First-principles data

crystal; case; method; remark; piezoelectric modulus d33,f of a laterally clamped film along the surface normal [pm/V]
Ti-doped polar orthorhombic Hf0.5Zr0.5O2 (Pca2₁) with Ti on 6.25% of cation sites; (001) film at -1% biaxial strain, one quasi-random Hf15Zr15Ti2O64 cell, single domain, axis 1 the long one and 3 along the polarization as counted from fluorite; r2SCAN+rVV10; not checked against measurements; -3.24